DFT results

Mn impurity at the fcc-Cu Σ13(510)[001] STGB (one segregated atom for every 0.98 nm² of boundary) was studied in DFT-r2SCAN (remark: not checked against measurements), where its free-surface segregation energy from a substitutional site in bulk Cu (negative if bound) (solute at its most stable site on either fracture surface) equals -0.20 eV.